Within HSE06 hybrid DFT, GaAl₂Ag₃Au₃Y₃ (space group Imm2, orthorhombic) (uniaxial [001] strain of +1.2%) is found to have a density of states N(E) averaged over approximately EF ± 0.4 eV of 0.307 states/eV per atom.
Within HISS, Hf2IrCo3 (space group R-3m) (remark: doubtful: the cells may be in different spin or electronic states, so their differences needn't come from the stated change; without LO-TO splitting) is found to have a highest optical phonon frequency at Γ of 378 cm⁻¹.
PdCs₂F₃Cl (space group Amm2, orthorhombic) was studied in DFT (PBEsol) (remark: doubtful: two programs disagree under PBEsol), where its directionally averaged hole effective mass (harmonic mean) equals 2.538 m₀.
Ti₂ZrBa₃O₉ (space group P3̄m1, trigonal) was studied in rigid-ion Morse (force field), where its mean atomic volume equals 13 Å³/atom.
Within PET-OMAD-S (machine-learned potential), Bi₄S₅Te (space group C2/m, monoclinic) is found to have a minimum optical phonon frequency ω_min at the Γ point (imaginary modes negative) of 18.91 cm⁻¹.
IrNaCs₂Cl₆ (space group Fm3̄m, cubic) was studied in r2SCANh, where its calculated minimum direct band gap equals 2.824 eV.
Within DD-RSH-CAM, double perovskite Ba₂LiO₆I is found to have a calculated minimum direct band gap of 6.441 eV.
TlRb₃Cl₄ (space group I4/mmm, tetragonal) ((100)-plane biaxial strain: -3%) was studied in DFT (PBEsol) (remark: without LO-TO splitting), where its highest optical phonon frequency at Γ equals 159 cm⁻¹.
In3B2P3As2 (space group Imm2) was studied in r2SCAN meta-GGA (remark: doubtful: the gap is so narrow that the bands may be inverted), where its directionally averaged hole effective mass (harmonic mean) equals 0.127 m₀.
Within HSE06 hybrid DFT, InGa₃P₃Sb (space group Amm2, orthorhombic) is found to have a formation enthalpy of -0.4 eV per atom.
Within B3PW91, SiSn (space group P6̄m2, hexagonal) (+1.6% biaxial strain in (0001), no Poisson relaxation) is found to have a calculated minimum direct band gap of 0.858 eV, an E_strained − E_unstrained of 6.457 meV atom⁻¹ and a mean in-plane stress σ∥ (positive = tensile) of 2.436 GPa.
In₃AlAs₂Bi₂ (space group P3m1, trigonal) was studied in DFT (PBEsol), where its bulk elastic modulus equals 45 GPa.